First-principles data

r²SCAN run on Co1 Ga1 Ru1 Ti1 in #216 finished: calculated electronic band gap = 0.00 eV